[DFT-r2SCAN] Ti₅NbCo₆ (Immm, No. 71): bulk modulus B = 197 GPa
[DFT-r2SCAN] Ru₂Ge (P6̄2m, No. 189): bulk modulus B = 242 GPa
[DFT-PBEsol] YCuGeS₃ (P2₁/m, No. 11): bulk modulus B = 47 GPa
[DFT-r2SCAN] LiNbO3-type TiNiO₃ (remark: not the ground state): bulk modulus B = 204 GPa
[DFT-PBEsol] ZnHgSe₂ (P4̄m2, No. 115): bulk modulus B = 58 GPa
[PET-OMat-S (machine-learned potential)] Ta₄Ga₃Al (Pmm2, No. 25): bulk modulus B = 158 GPa
[SevenNet-0 (machine-learned potential)] Mg₂CoO₃ (Immm, No. 71) (remark: not the ground state): bulk modulus B = 149 GPa
[PET-OMat-S (machine-learned potential)] Ru₃Ni₃GeSi₅ (P4mm, No. 99): bulk modulus B = 184 GPa